Computed values

compound & system & theory & remark & result \\
\hline
InP & substitutional yttrium on the indium site, charge-state-specific ground-state geometry & HSE06 & - & diagonal component of the isotropic elastic dipole tensor, P_11 = P_22 = P_33 (charge state 0, positive for lattice expansion) 4.8 eV \\
bcc Fe & iridium on a lattice site & PBEsol & the same calculation in RPBE missed its lab check & triply degenerate eigenvalue of the elastic dipole tensor (> 0 for dilatation of the crystal) 8.5 eV \\